According to DFT-r2SCAN, C_i-Au_Si in Si (μ_tot(q = 0) = 1 μB, μ_tot(q = -1) = 0 μB) (remark: the spin is unsure; the same atoms are lower as another defect; may be a broken-symmetry spin state; this method missed its lab check) has a (0/−) thermodynamic transition level above the valence band edge of 0.40 eV and a (0/−) thermodynamic transition level below the conduction band edge of 0.37 eV.
At the r2SCAN with HSE06 band edges level, Rh on B's site in zinc-blende BP [F-43m] (remark: less sure for a partly filled d or f shell; not converged with the cell's size) shows a (+/0) thermodynamic transition level above the valence band edge of 0.98 eV and a (+/0) thermodynamic transition level below the conduction band edge of 0.98 eV.
According to HISS, Ga_i-P_N in GaN (spin-polarized, total moment 0 μB at charge state +3 and 1 μB at charge state +2, not the lowest-energy structure but a metastable one at charge state +2) (remark: one charge is never the lowest (negative U); this method missed its lab check) has a (3+/2+) thermodynamic transition level above the valence band edge of 2.65 eV and a (3+/2+) thermodynamic transition level below the conduction band edge of 1.41 eV.
According to DFT-HSE06, Si_C-Mg_Si in 4H-SiC [P6_3mc] (cubic-like C and Si lattice sites, q = +1: m_tot = 1 μ_B, q = 0: m_tot = 0 μ_B, metastable geometry used for q = +1) (remark: one charge is never the lowest (negative U)) has a (+/0) thermodynamic transition level above the valence band edge of 0.46 eV and a (+/0) thermodynamic transition level below the conduction band edge of 2.68 eV.
According to r2SCAN with HSE06 band edges, the Re_Mg defect in MgZn3Se4 [P-43m] (alloy with ordered site occupancies) (remark: spin-orbit coupling matters here, and is left out; less sure for a partly filled d or f shell; a charge may not be stable; an unsure finite-size correction; the host's gap may be too narrow) has a (3+/2+) thermodynamic transition level above the valence band edge of 0.29 eV and a (3+/2+) thermodynamic transition level below the conduction band edge of 2.34 eV.
According to DFT-HSE06, Si_N-Al_Si in β-Si3N4 (N site in a shell of 3 Si, mean radius 1.73 Å, charge states +1 and 0 with net moments of 1 μB and 0 μB respectively) (remark: one charge is never the lowest (negative U); the pair isn't bound at some charges) has a (+/0) thermodynamic transition level above the valence band edge of 1.74 eV and a (+/0) thermodynamic transition level below the conduction band edge of 4.03 eV.
According to r2SCAN+rVV10 with spin–orbit coupling, isolated Sb adatom on an unsupported GaSe monolayer (remark: such values missed their lab check) has a (2+/+) thermodynamic transition level above the valence band edge of -0.80 eV, a (2+/+) thermodynamic transition level below the conduction band edge of 3.37 eV, an ε(+2/+1) vs. vacuum of -6.86 eV, a (+/0) thermodynamic transition level above the valence band edge of 0.84 eV, a (+/0) thermodynamic transition level below the conduction band edge of 1.73 eV and an ε(+1/0) vs. vacuum of -5.22 eV.
At the DFT-HSE06 level, the Sc_Be defect in wurtzite BeO [P6_3mc] (remark: less sure for a partly filled d or f shell; a charge may not be stable; the host's gap may be too narrow; this method missed its lab check) shows a (0/−) thermodynamic transition level above the valence band edge of 8.54 eV, a (0/−) thermodynamic transition level below the conduction band edge of 1.02 eV, a (−/2−) thermodynamic transition level above the valence band edge of 8.60 eV, a (−/2−) thermodynamic transition level below the conduction band edge of 0.97 eV, a (2−/3−) thermodynamic transition level above the valence band edge of 8.82 eV and a (2−/3−) thermodynamic transition level below the conduction band edge of 0.74 eV.
According to r2SCAN with HSE06 band edges, the Ar_i defect in hafnon (HfSiO4) (remark: the carriers may be the host's own; a lower state may be missing; the guest may have taken a host atom's site; the host's gap may be too narrow; the carriers probably lie mostly on the host's atoms) has a (2+/0) thermodynamic transition level above the valence band edge of 1.61 eV and a (2+/0) thermodynamic transition level below the conduction band edge of 5.63 eV.
At the r2SCAN+rVV10 with HSE06 band edges level, the Ta_Ge defect in Ge4Se3S [P-1] (ordered alloy, 2i site coordinated by 1 S and 2 Se, mean distance 2.53 Å) (remark: spin-orbit coupling matters here, and is left out; less sure for a partly filled d or f shell) shows a (2+/+) thermodynamic transition level above the valence band edge of 0.37 eV, a (2+/+) thermodynamic transition level below the conduction band edge of 1.08 eV, a (+/0) thermodynamic transition level above the valence band edge of 0.65 eV, a (+/0) thermodynamic transition level below the conduction band edge of 0.80 eV, a (0/−) thermodynamic transition level above the valence band edge of 0.99 eV and a (0/−) thermodynamic transition level below the conduction band edge of 0.47 eV.
At the r2SCAN with HSE06 band edges level, the Nb_La defect in cubic La2O3 (Wyckoff position 24d, coordinated by 6 O at an average distance of 2.45 Å) (remark: less sure for a partly filled d or f shell; r2SCAN misplaces the host's 4f levels; the host's gap may be too narrow) shows a (0/−) thermodynamic transition level above the valence band edge of 4.46 eV and a (0/−) thermodynamic transition level below the conduction band edge of 0.46 eV.
At the r2SCAN with HSE06 band edges + a polaron self-interaction correction level, the Sc_Al defect in GaAl7N8 [Cm] (atomically ordered alloy, substitution at the 2a Wyckoff site, 4 neighbouring N atoms, average site–N distance 1.90 Å) (remark: less sure for a partly filled d or f shell; a charge may not be stable; the host's gap may be too narrow) shows a (+/0) thermodynamic transition level above the valence band edge of 0.04 eV and a (+/0) thermodynamic transition level below the conduction band edge of 5.19 eV.